- trigonal GeSi₂ (space group P-3m1), +2.4% axial strain along [1-100] at fixed cross-section: rSCAN harmonic mean of the directional hole effective masses 0.168 m_e, strain energy per atom 6.697 meV atom⁻¹, applied uniaxial stress (σ > 0 for tension) 4.209 GPa
- trigonal GaAl₂Sb₃ (space group P3m1): HSE06@PBE calculated direct gap E_g,dir 1.156 eV
- Ruddlesden-Popper Sr2TiO4 (space group I4/mmm), at 6 GPa: r2SCAN harmonic mean of the directional hole effective masses 1.466 m_e
- orthorhombic CdGe₂CuO₄ (space group Pmm2), P = 6 GPa: PBE+D3(BJ) lattice parameter a 5.505 Å, b 5.374 Å, lattice constant c 3.196 Å, crystal density 6.766 g/cc, average nearest-neighbour interatomic distance 2.038 Å, ⟨d_NN⟩ (Ge site, 4-fold coordination) 2.061 Å